Calculated properties

According to B3LYP-D4/C-PCM, the first intermediate in the aqueous cleavage of the Si-N bond of Si(OH)3-NH2 (a cluster model of silicon nitride) by OH⁻ with N(CH3)4⁺ (3 further explicit waters, etchant at 1 mol/L, its parts already together, associative path; at this point: adduct) has a Si-N distance (bond to the leaving group) of 1.762 Å. At the r2SCAN+rVV10 level, the reaction HfCl4 → HfCl3* + Cl* at a full inhibitor layer of bis(dimethylamino)dimethylsilane (bound by SiMe2(NMe2)2 + H* → SiC4H12N* + C2H7N; 1.7 per nm²) on amorphous HfO2 with 6.7 OH per nm² (1.19 nm² cell) (remark: includes a rearrangement of the surface; one patch of a glass that a learned potential made) shows a Bader charge of the reacting O atom at the transition state of -1.31 e and a Bader charge of the reacting Cl atom at the transition state of -0.75 e. According to ωB97M-V//ωB97X-D3(BJ), gaseous PhCOOH (name: benzoic acid) has a change in the cation's energy on relaxing from the neutral's geometry of -0.18 eV. According to r2SCAN meta-GGA, monoclinic ZrO$_{2}$, space group P21/c, doped with antimony (12.5% of cation sites) and containing 3.12% compensating oxygen vacancies (fully relaxed, single Zr$_{28}$Sb$_{4}$O$_{62}$ SQS) (remark: not checked against measurements) has an energy relative to the polar Pca21 phase of -29.6 meV per formula unit. At the HSE06 hybrid DFT level, S-for-Se substitution in a freestanding monolayer of InSe (remark: a lower bound, as the guest's own compounds aren't counted; not checked against measurements) shows a formation energy when neutral (In-rich, with S from α-S) of -1.29 eV and a formation energy when neutral (Se-rich, with S from α-S) of 0.00 eV. According to ωB97M-V//ωB97X-D3(BJ), the gas-phase dissociation ZnMe2(OMe2)⁺ → ZnMe2 + Me2O⁺ (remark: not checked against measurements) has a dissociation energy at 0 K of 2.02 eV. At the r2SCAN+rVV10 level, polar orthorhombic (Pca21) Hf$_{0.5}$Zr$_{0.5}$O$_{2}$ with Sn on 12.5% of the cation sites (cell relaxed to zero stress, single Hf$_{14}$Zr$_{14}$Sn$_{4}$O$_{64}$ SQS, lowest-energy polarization inversion path found with no imposed uniformity, 32 f.u.) (remark: the saddle is unconfirmed) shows a volume per cation site (at the transition state) of 35.53 Å³ and a computed band gap (at the transition state) of 4.73 eV. At the ωB97M-V//ωB97X-D3(BJ) level, gaseous CrCl3⁺ (triplet, cation of: chromium trichloride) (remark: the singlet is spin-contaminated, so the true gap is probably about twice this) shows an electronic energy of the singlet relative to the triplet of 0.44 eV.